Calculated properties

Calculations on GaSn (space group Pmmn) with r2SCAN yield a plasma frequency of 8.53 eV, a rms Fermi velocity of 12.6 ×10⁵ m/s, a resistivity times mean free path of 9.08 ×10⁻¹⁶ Ω m², a lowest plasma frequency of 5.40 eV, a highest plasma frequency of 10.53 eV and a resistivity times mean free path along best axis of 6.50 ×10⁻¹⁶ Ω m².
With r²SCAN+rVV10, we obtain for KC4O3SF9 (space group P-1) an electrons per atom (filled shells, S 3p) of 1.6, a band centre from the valence band top (filled shells, S 3p) of -6.07 eV, an electrons per atom (filled shells, F 2p) of 5.2 and a band centre from the valence band top (filled shells, F 2p) of -5.44 eV.
Calculations on BaRh2Sn (space group P6_3/mmc) with r2SCAN yield a mean Bader charge (Ba) of 1.27 e, a mean Bader charge (Rh) of -0.72 e and a mean Bader charge (Sn) of 0.17 e.
With r2SCAN, we obtain for Na3Y2PuS6 (space group C2/m) a nearest neighbours (Y–S) of 2.75 Å, a nearest neighbours (Pu–S) of 2.80 Å and a nearest neighbours (Na–S) of 2.90 Å.
Calculations on Ca2UPuN4 (space group P2/m) with r2SCAN yield a sizes of spin moments (with spin-orbit coupling, U) of 1.01 μB, a sizes of spin moments (with spin-orbit coupling, Pu) of 3.96 μB and a net spin moment (with spin-orbit coupling) of 5.77 μB per formula unit.
Calculations on Y2ScSnC (space group P4/mmm) with r2SCAN yield a field gradient Vzz (Y) of -22.1 ×10²¹ V/m², a field gradient's asymmetry (Y) of 0.01, a field gradient Vzz (Sc) of -12.6 ×10²¹ V/m², a field gradient's asymmetry (Sc) of 0.00, a quadrupole coupling size (Sc) of 67.3 MHz and a highest NQR line (Sc) of 14.4 MHz.
With r2SCAN, we obtain for Ni2Zn2Al (space group Imma) a quadrupole coupling size (Al) of 9.24 MHz and a highest NQR line (Al) of 2.67 MHz.
Calculations on MnNpO4 (space group Cmmm) with r²SCAN+U yield a mean Bader basin volume (Mn) of 9.1 Å³, a mean Bader basin volume (Np) of 14.6 Å³ and a mean Bader basin volume (O) of 13.0 Å³.
Calculations on CuAg2Au6 (space group C2/m) with r2SCAN yield a field gradient Vzz (Ag) of -1.09 ×10²¹ V/m² and a field gradient's asymmetry (Ag) of 0.47.
Calculations on CoMn4O8 (space group R-3m) with r²SCAN+U shifted to the HSE06 gap yield a refractive index at 589 nm (across c) of 2.65 and a refractive index at 589 nm (along c) of 2.29.
Calculations on Ba2H3I (space group P-3m1) with r2SCAN yield an electron density of states mass of 1.2 m_e, an effective density of conduction states at 300 K of 3.2e+19 per cm³, a distance to the next conduction band of 0.51 eV, a hole mass of 0.49 m_e, a hole density of states mass of 1.0 m_e and an effective density of valence states at 300 K of 2.5e+19 per cm³.
With HSE06, we obtain for Fr2Rh3S4 (space group Fmmm) a sizes of the largest moments within atomic spheres (Rh) of 0.74 μB and a sizes of the largest moments within atomic spheres (S) of 0.12 μB.